Computed values

Calculations on RhCp(CO)2 adsorbed on Rh(111) precovered with 12.7 H per nm² (lateral cell area: 1.57 nm²) with r2SCAN+rVV10//rev-vdW-DF2 (remark: the same calculation in rev-vdW-DF2 missed its lab check on clean surfaces; it may split as it lands; the slab's lower magnetic state isn't used) yield an E$_{ads}$ − E$_{ads}$(clean surface), positive if weaker of 0.61 eV. With HSE06 hybrid DFT, we obtain for an O vacancy (charge +1; the missing O was bonded to 1 In and 2 Ga; nearest metals Ga at 2.1 Å, Ga at 2.5 Å, In at 2.6 Å, In at 3.3 Å and Ga at 3.3 Å) in amorphous indium gallium oxide with an atomic In:Ga ratio of 2:1 (remark: not checked against measurements; a learned potential made the glass; it may ionize in a larger cell) an energy relative to the average of the two neighboring charge states (positive if this form is never stable) of 0.24 eV. With rev-vdW-DF2, we obtain for Ru(cyclo[C(CH(CH3)2)CHCHC(CH2)CHCH]) adsorbed on Ru(0001) (remark: this method missed its lab check) a formation energy, ΔE$_{form}$, using solid Ru, CH$_4$ gas and H$_2$ gas as references of 7.63 eV. With ωB97M-V//PBE0-D3(BJ), we obtain for the gas-phase reaction ZrI2 → ZrI + I (remark: not checked against measurements; a ground state's spin is unsure; spin-orbit coupling is treated only roughly) a bond dissociation enthalpy (BDE) at 298 K of 363.6 kJ mol⁻¹, a Gibbs free energy of reaction at 298 K and 1 bar of 332 kJ mol⁻¹, a Gibbs free energy of reaction at 500 K and 1 bar of 308 kJ mol⁻¹ and a Gibbs free energy of reaction at 700 K and 1 bar of 284 kJ mol⁻¹.